Computed values

1. N(CH3)2* + HCOOH* → HN(CH3)2* + HCOO* on Mo(110): rev-vdW-DF2 O-H distance in the transition state (breaking bond) 0.99 Å, N-H distance in the transition state (forming bond) 2.30 Å, magnitude of the transition state's imaginary frequency (rigid slab) 122 cm-1, net Bader charge on the adsorbate in the transition state -1.33 e, zero-point correction to the forward barrier -0.05 eV
2. the reaction H2O* → OH* + H* on Ir(211): rev-vdW-DF2 O-H distance in the transition state (breaking bond) 1.41 Å, magnitude of the transition state's imaginary frequency (rigid slab) 1079 cm-1, net Bader charge on the adsorbate in the transition state -0.16 e, zero-point correction to the forward barrier -0.18 eV
3. surface reaction HCOOH_ads → HCOO_ads + H_ads on single-crystal W(110): rev-vdW-DF2 O-H distance in the transition state (breaking bond) 1.26 Å, magnitude of the transition state's imaginary frequency (rigid slab) 1333 cm-1, net Bader charge on the adsorbate in the transition state -1.21 e, zero-point correction to the forward barrier -0.19 eV
4. surface reaction CCOH_ads → CCO_ads + H_ads on single-crystal Rh(211): rev-vdW-DF2 O-H distance in the transition state (breaking bond) 1.42 Å, magnitude of the transition state's imaginary frequency (rigid slab) 1205 cm-1, net Bader charge on the adsorbate in the transition state -0.51 e, zero-point correction to the forward barrier -0.21 eV
5. surface reaction CH3CH2OH(ads) → CH3CH2O(ads) + H(ads) on Ru(0001) precovered with 1.9 ethylcyclopentadienyl groups per nm², supercell area of 1.59 nm²: rev-vdW-DF2 O-H distance in the transition state (breaking bond) 1.40 Å, magnitude of the transition state's imaginary frequency (rigid slab) 1147 cm-1, net Bader charge on the adsorbate in the transition state -0.40 e, zero-point correction to the forward barrier -0.23 eV
6. bond cleavage in adsorbed Mo(OH)Cl4 yielding MoOCl4* + H* on the Mo/Si termination of tetragonal MoSi2(110): rev-vdW-DF2 O-H distance in the transition state (breaking bond) 1.34 Å, magnitude of the transition state's imaginary frequency (rigid slab) 1402 cm-1, net Bader charge on the adsorbate in the transition state -1.40 e, zero-point correction to the forward barrier -0.16 eV